Within PET-OMAD-S (machine-learned potential), hexagonal LiZn3 intermetallic (space group P63/mmc) (remark: doubtful: the cell and its end members may not have kept one structure) is found to have an enthalpy of mixing ΔH_mix with respect to pure P63/mmc lithium and P63/mmc zinc of -168.4 meV/atom.